According to PET-OMAD-S+D3(BJ) (machine-learned potential), a (010) slab of ScIn₂AlN₄ [Cm, monoclinic] (thickness t = 6.8 Å) has a surface energy of 1.9 J/m².

According to HSE06@PBE, the (0001) surface of corundum-type In2O3 [R-3c] (9.8 Å film) has an electron affinity of 5.0 eV. As measured, In2O3 (Ia-3) has an electron affinity of 4.5 eV.

According to DFT (PBEsol), a (0001)-cut slab of Fe (thickness ~10 Å, Ru replacing the outermost Fe atoms) has a calculated band gap of 0.0 eV.

According to r2SCAN+D3(BJ)-ATM, LiGeSi [R3m] (remark: doubtful: it includes the strain energy of another functional's geometry) has a formation energy of -0.1 eV per atom.

According to HSE06 hybrid DFT, a nanosheet of ZrTiP₂Cl₂ [Pm, monoclinic] (2-layer stack) (remark: doubtful) has an electron affinity of 5.1 eV.

According to rev-vdW-DF2, a neutral Cl vacancy in ReNCl₄ [I4, tetragonal] (24-atom simulation cell) has a mean outward shift of the defect site's first shell of neighbours of 0.323 Å and a largest shift of a host atom of 0.339 Å.

According to TPSS, a (112̄0) slab of In₄GaP₃Sb₂ [R3m, rhombohedral] (thickness t = 6.4 Å) has an electron affinity of 4.5 eV.

According to PET-MAD-S 1.6 (machine-learned potential), a (112̄0) slab of CdZn₂SeTe₂ [P3m1, trigonal] (thickness t = 4.3 Å) has a surface energy of 0.2 J/m².